{"formula": "cubic CsPbCl3(100)/hexagonal WSe2(0001) interface", "xc": "r2SCAN+rVV10 with HSE06 band edges", "valence band discontinuity ΔEv (positive if higher in CsPbCl3) [eV]": 0.351, "conduction band discontinuity ΔEc (positive if higher in CsPbCl3) [eV]": 0.487}
{"formula": "orthorhombic CaH2(001)/orthorhombic AlGaN2(010) [wurtzite (10-10)] interface", "xc": "r2SCAN+rVV10 with HSE06 band edges", "valence band discontinuity ΔEv (positive if higher in CaH2) [eV]": -0.261, "conduction band discontinuity ΔEc (positive if higher in CaH2) [eV]": -0.520}
{"formula": "hexagonal MgTe(10-10)/orthorhombic Te2SO7(110) interface", "xc": "r2SCAN+rVV10 with HSE06 band edges", "valence band discontinuity ΔEv (positive if higher in MgTe) [eV]": 2.33, "conduction band discontinuity ΔEc (positive if higher in MgTe) [eV]": 0.618}
{"formula": "P41212 TeO2(110) on Pnma GeSe(100), fit 2", "xc": "r2SCAN+rVV10 with HSE06 band edges", "valence band discontinuity ΔEv (positive if higher in TeO2) [eV]": -1.42, "conduction band discontinuity ΔEc (positive if higher in TeO2) [eV]": 1.38}